Crystal  Symmetry  Case  Functional  Result
(11-20)-oriented SrPdP surface  P6$_3$/mmc  film 4.1 angstroms in thickness  r2SCAN meta-GGA  surface formation energy 1.06 J/m²
Hf5Rh4Zn  P4/mmm  (101) surface, 12.9 Å film  r2SCAN meta-GGA  mean nearest-neighbour (NN) spacing 2.728 Å; distance between the top and bottom atomic planes of the slab 11.78 Å; minimum nearest-neighbour distance 2.606 Å
(110)-oriented W$_5$As$_4$ surface  I4/m  film 13.6 angstroms in thickness  r2SCAN meta-GGA  theoretical energy gap 0.00 eV
Pb$_3$Bi$_2$S$_6$  P-1  -  r2SCANh  theoretical widest gap in the density of states around E$_F$ 1.272 eV; theoretical gap between the highest occupied and lowest unoccupied levels 1.272 eV